formula	space group	case	functional	remark	result
bare Ru(10-10) substrate	-	ordered monolayer of the amine C6H7N (R-NH2 → RNH2*, R = phenyl)	rev-vdW-DF2	this kind of calculation missed its lab check; at one density or more, a ring has leant over, and binds through its carbons	coverage Γ with the lowest energy per adsorbed molecule (3.49 or 4.36) 3.49 molecules/nm²
hydroxylated (001) face of monoclinic-phase HfO2 bearing 7.6 bridging OH groups per square nanometer	-	Al atom (bonded to 3 Cl, and to O of the surface) of intact adsorbed AlCl3, at a coverage of 0.95/nm²	r2SCAN on r2SCAN+rVV10 geometries	at best metastable, as a reacted form is lower	Bader atomic charge q(Al) in the electronic ground state 2.41 e; final-state Bader charge of Al, including the core-hole charge 2.66 e; screening electrons gained by the adsorbate with the core hole (Bader count, which overstates charge transfer) 0.21
FE Hf0.5Zr0.5O2(111) (Pca2_1) between (111)-oriented iridium plates with no voltage across them	-	6 cation planes thick, ordered alloy, fcc Ir strained to fit the film, abrupt single-domain model, polarization counted from cubic fluorite, polarized from bottom to top, with one O vacancy just above cation plane 1 from the bottom (by its place in the cubic fluorite), on a site that is threefold in the bulk, one per 45 Å², neutral cell	RPBE on r2SCAN+rVV10 geometries	not checked against measurements; includes a local reversal of the film's polarization	uncorrected E_form per vacancy with μ set by O2 at 0 K 3.77 eV
anatase TiO2	I41/amd	Co on Ti's site, charge 0, spin 1/2, about C2v symmetry	PBEsol on HSE06 geometries	a lower, rearranged state exists	total spin population on the Co atoms 0.72 electrons; total spin population on the O atoms 0.28 electrons; total spin population on the Ti atoms 0.00 electrons